Calculated properties

Task: estimate the LAK on r2SCAN geometries result for a Zn atom (bonded to 4 O; to 3 O without the defect; 3.13 Å from the defect) at an O vacancy holding two H (charge +2; as one H on metal and a hydroxyl; the missing O was bonded to 1 In and 3 Zn; nearest metals Zn at 1.9 Å, Zn at 2.0 Å, Zn at 2.4 Å, In at 2.6 Å and Ga at 3.1 Å) in amorphous In-Ga-Zn-O (In:Ga:Zn = 1:1:4) (remark: such values missed their lab check; a learned potential made the glass).
Answer: quadrupole coupling C_Q of ⁶⁷Zn 31.7 MHz

Q: What does HSE06 on r2SCAN geometries give for a Zn atom (bonded to 4 O; 3.86 Å from the defect) at an O vacancy holding one H (charge -1; as H on metal; the missing O was bonded to 2 In and 2 Zn; nearest metals In at 1.5 Å, In at 2.1 Å, Zn at 2.5 Å, Zn at 2.6 Å and Ga at 3.9 Å) in amorphous InGaZnO4 with a low mass density of 5.24 g cm⁻³ (remark: such values missed their lab check; a learned potential made the glass; metals trap two of the electrons, and in HSE06 such forms are almost never as stable as charge +1)?
A: The quadrupole coupling C_Q of ⁶⁷Zn is -8.8 MHz.

Task: estimate the HSE06 on r2SCAN geometries result for a Zn atom (bonded to 4 O; 2.67 Å from the defect) at interstitial H (charge -1; as H on metal; nearest metals In at 2.0 Å, In at 2.1 Å, Zn at 2.4 Å, Zn at 2.6 Å and Zn at 2.7 Å) in amorphous In-Zn oxide (In:Zn = 1:3) (remark: such values missed their lab check; a learned potential made the glass; usually not the lowest form at this charge).
Answer: quadrupole coupling C_Q of ⁶⁷Zn 23.3 MHz

Task: estimate the LAK on r2SCAN geometries result for a Zn atom (bonded to 3 O; to 4 O without the defect; 2.91 Å from the defect) at an O vacancy holding two H (charge +2; as one H on metal and a hydroxyl; the missing O was bonded to 2 In and 2 Zn; nearest metals Zn at 1.8 Å, In at 2.1 Å, In at 2.4 Å, Zn at 3.0 Å and Ga at 3.4 Å) in amorphous In-Ga-Zn-O (In:Ga:Zn = 1:1:2) (remark: such values missed their lab check; a learned potential made the glass).
Answer: quadrupole coupling C_Q of ⁶⁷Zn 56.1 MHz

Task: estimate the HSE06 on r2SCAN geometries result for a Zn atom (bonded to 4 O; 3.62 Å from the defect) at an O vacancy holding one H (charge +1; as H on metal; the missing O was bonded to 1 In, 1 Ga and 2 Zn; nearest metals Ga at 1.8 Å, Zn at 1.9 Å, In at 2.4 Å, Zn at 2.6 Å and Ga at 3.6 Å) in amorphous In-Ga-Zn-O (In:Ga:Zn = 1:3:2) (remark: such values missed their lab check; a learned potential made the glass).
Answer: quadrupole coupling C_Q of ⁶⁷Zn 17.9 MHz

Q: What does LAK on r2SCAN geometries give for a Zn atom (bonded to 5 O; to 4 O without the defect; 2.78 Å from the defect) at interstitial H (charge +1; as a hydroxyl; nearest metals In at 2.5 Å, In at 2.7 Å, In at 2.7 Å, Zn at 2.8 Å and Zn at 2.9 Å) in non-crystalline In-Zn oxide of metal composition In:Zn = 1:1 (remark: such values missed their lab check; a learned potential made the glass; includes a lasting rearrangement of the glass)?
A: The quadrupole coupling C_Q of ⁶⁷Zn is 22.6 MHz.

Task: estimate the LAK on r2SCAN geometries result for a Zn atom (bonded to 3 O and 1 H; to 4 O without the defect; 1.80 Å from the defect) at interstitial H (charge -1; as H on metal; nearest metals Zn at 1.6 Å, Zn at 1.8 Å, Zn at 2.6 Å, Ga at 2.9 Å and Zn at 3.2 Å) in non-crystalline Ga-Zn oxide of metal composition Ga:Zn = 1:5 (remark: such values missed their lab check; a learned potential made the glass; usually not the lowest form at this charge).
Answer: quadrupole coupling C_Q of ⁶⁷Zn 43.2 MHz

Task: estimate the HSE06 on r2SCAN geometries result for a Zn atom (bonded to 4 O at 1.94 to 2.07 Å) in non-crystalline In-Zn oxide of metal composition In:Zn = 1:2 (quenched structure 2, no defects) (remark: such values missed their lab check; a learned potential made the glass).
Answer: quadrupole coupling C_Q of ⁶⁷Zn -19.9 MHz

Task: estimate the HSE06 on r2SCAN geometries result for a Zn atom (bonded to 4 O at 1.90 to 2.03 Å) in amorphous In-Ga-Zn oxide (In:Ga:Zn = 5:1:6) (defect-free, quenched sample 3) (remark: such values missed their lab check; a learned potential made the glass).
Answer: quadrupole coupling C_Q of ⁶⁷Zn -19.9 MHz

Task: estimate the r2SCAN with semicore states result for a Zn atom (bonded to 4 O at 1.91 to 2.12 Å) in amorphous In-Ga-Zn-O (In:Ga:Zn = 4:2:3) (quenched structure 5, no defects) (remark: such values missed their lab check; a learned potential made the glass).
Answer: quadrupole coupling C_Q of ⁶⁷Zn 28.1 MHz

Task: estimate the r2SCAN result for a Zn atom (neighbours O at 1.91, 1.94 and 2.03 Å; H at 1.64 Å; nearest metal Zn at 2.99 Å; 1.64 Å from the defect) at an O vacancy holding one H (charge -1; as H on metal; the missing O was bonded to 2 Ga and 2 Zn; nearest metals Ga at 1.3 Å, Zn at 1.8 Å, Zn at 2.1 Å, Zn at 3.2 Å and Zn at 3.4 Å) in amorphous Ga-Zn oxide (Ga:Zn = 1:1) (remark: such values missed their lab check; a learned potential made the glass; metals trap two of the electrons, and in HSE06 such forms are almost never as stable as charge +1).
Answer: quadrupole coupling C_Q of ⁶⁷Zn 16.4 MHz and field-gradient asymmetry η 0.82

Q: What does r2SCAN with semicore states give for a Zn atom (bonded to 4 O at 1.91 to 2.11 Å) in amorphous In-Ga-Zn-O (In:Ga:Zn = 1:3:6) (quenched structure 2, no defects) (remark: such values missed their lab check; a learned potential made the glass; the sign means little, as η is near 1)?
A: The quadrupole coupling C_Q of ⁶⁷Zn is -19.4 MHz.

Task: estimate the r2SCAN result for a Zn atom (bonded to 4 O at 1.91 to 2.14 Å) in amorphous In-Ga-Zn-O (In:Ga:Zn = 1:2:1) (quenched structure 4, no defects) (remark: such values missed their lab check; a learned potential made the glass; the sign means little, as η is near 1).
Answer: quadrupole coupling C_Q of ⁶⁷Zn -23.1 MHz and field-gradient asymmetry η 0.92

Q: What does HSE06 on r2SCAN geometries give for a Zn atom (bonded to 4 O at 1.94 to 2.08 Å) (the lower in coupling of 2 such) in amorphous In-Ga-Zn-O (In:Ga:Zn = 2:1:2) (quenched structure 1, no defects) (remark: such values missed their lab check; a learned potential made the glass)?
A: The quadrupole coupling C_Q of ⁶⁷Zn is 17.5 MHz.

Task: estimate the HSE06 on r2SCAN geometries result for a Zn atom (bonded to 3 O and 1 H; to 4 O without the defect; 1.69 Å from the defect) at an O vacancy holding one H (charge -1; as H on metal; the missing O was bonded to 4 Zn; nearest metals Zn at 1.6 Å, Zn at 1.8 Å, Zn at 1.9 Å, Zn at 2.1 Å and Zn at 2.9 Å) in amorphous Ga-Zn oxide (Ga:Zn = 1:2) (remark: such values missed their lab check; a learned potential made the glass; it may ionize in a larger cell; metals trap two of the electrons, and in HSE06 such forms are almost never as stable as charge +1).
Answer: quadrupole coupling C_Q of ⁶⁷Zn 20.1 MHz

Task: estimate the LAK on r2SCAN geometries result for a Zn atom (bonded to 4 O; 3.14 Å from the defect) at interstitial H (charge -1; as a hydroxyl; nearest metals In at 2.6 Å, Zn at 2.6 Å, In at 2.6 Å, In at 2.6 Å and Zn at 2.7 Å) in amorphous In-Ga-Zn oxide (In:Ga:Zn = 2:1:1) (remark: such values missed their lab check; a learned potential made the glass; it may ionize in a larger cell; metals trap two of the electrons, and in HSE06 such forms are almost never as stable as charge +1).
Answer: quadrupole coupling C_Q of ⁶⁷Zn 26.4 MHz